Computed values

According to GGA-PBEsol, CSi₃ in P3m1, trigonal (under uniaxial strain of +1% in the [0001] direction, other dimensions fixed) has a density of states within about 0.2 eV of the Fermi level of 0.254 states/eV per atom, a mean Fermi velocity of 5.749 10⁵ m/s, an energy relative to the unstrained cell of 1.452 meV/atom and a uniaxial stress, positive in tension of 3.008 GPa. At the GGA-PBEsol level, BaCaTi2O6 in I-42m (remark: doubtful) shows a mean electron mass of 1.16 m_e.